Calculated properties

[DFT-HSE06] trigonal Na8Tl7Ni8GaF48 (P312, No. 149): ρ = 5.01 g/cm³, energy above the lowest-energy combination of other phases = 15 meV atom⁻¹
[DFT-r2SCAN] trigonal RbP3O8 (P-3, No. 147): mean atomic volume = 13.0 Å³/atom
[RPBE] ZrMnGe (Pnma), (210) surface: energy of hydrogen adsorption with the revised Perdew–Burke–Ernzerhof (RPBE) functional = -0.83 eV, energy of nitrogen adsorption with the revised Perdew–Burke–Ernzerhof (RPBE) functional = -1.35 eV, RPBE adsorption energy difference E_ads(H) − E_ads(N) = 0.52 eV
[a hydrogen-like model (on r2SCAN+rVV10's band mass)] trigonal GeAs4Te7 (P-3m1, No. 164), point defect Ag_As (remark: a hydrogen-like estimate): acceptor ionization energy = 0.00 eV, depth of the deepest CTL from the closest band edge = 0.00 eV
[B3LYP] rhombohedral Ga31O45(BO3) (R3, No. 146): E_form = -1.94 eV atom⁻¹
[r2SCAN with independent particles and G0W0's gap] tetragonal magnesium antimonate (P4_2/mnm, No. 136), gap: G0W0, wavelength: 589, thickness: 500: polarization anisotropy of the absorption onset = 0.81 eV, α at λ = 589 nm = 0.00 per μm, photovoltaic efficiency limit for an absorber thickness of 500 nm = 0.0 %, high-frequency dielectric constant ε_∞ in the independent-particle approximation = 3.44, Abbe number (ν_d) = 46.4
[r2SCAN+U] tetragonal rutile tin(IV) oxide: ρ = 6.90 g/cm³, energy above the lowest-energy combination of other phases = -544 meV atom⁻¹ [measured: density = 6.99 g/cm³ (cassiterite, gem-quality mineral)]
[r2SCANh] trigonal BaVTeO6 (P-31c, No. 163): theoretical VBM–CBM gap = 2.36 eV
[DFT-r2SCAN] tetragonal ZrTiGe(001) slab (P4/nmm, No. 129): surface energy per unit area = 1.70 J/m2
[r2SCAN+rVV10] monoclinic CsAs3O8 (C2/c, No. 15): bulk elastic modulus = 69 GPa
[DFT-r2SCAN] rhombohedral NaCu4Sb2 (R-3m, No. 166): net spin moment = 0.00 Bohr magnetons per atom
[DFT-r2SCAN] rhombohedral Ni7MnS16 (R-3, No. 148): mean atomic volume = 15.7 Å³/atom